{"formula": "Sc₂TiZnC", "sg": "P4/mmm", "xc": "rVV10", "remark": "doubtful: it includes the strain energy of another functional's geometry", "formation enthalpy [eV per atom]": -0.4}
{"formula": "NaAlS₂", "sg": "R-3m", "xc": "RPA@r²SCAN", "formation enthalpy [eV per atom]": -1.3}
{"formula": "CsRbH₂S₂", "sg": "Pm", "xc": "WC", "remark": "doubtful: it includes the strain energy of another functional's geometry", "formation enthalpy [eV per atom]": -0.8}
{"formula": "InAsO₄", "sg": "Cmmm", "xc": "r²SCAN", "formation enthalpy [eV per atom]": -1.5, "measured": "InAsO4 (phase not stated): formation enthalpy = -233.8 kcal/mol, or -1.69 eV/atom (298 K)"}
{"formula": "AgGeSb", "sg": "P2₁3", "xc": "optB88-vdW", "remark": "doubtful: it includes the strain energy of another functional's geometry", "formation enthalpy [eV per atom]": 0.3}
{"formula": "La₂Zn₄AlGa₃", "sg": "C222", "xc": "GGA-PBEsol", "formation enthalpy [eV per atom]": -0.5}
{"formula": "TiMoRu3Co3", "sg": "P4mm", "xc": "rVV10", "formation enthalpy [eV per atom]": -0.1}
{"formula": "CuPd₂Sn", "sg": "Fm-3m", "xc": "PET-OMat-S (machine-learned potential)", "formation enthalpy [eV per atom]": -0.4}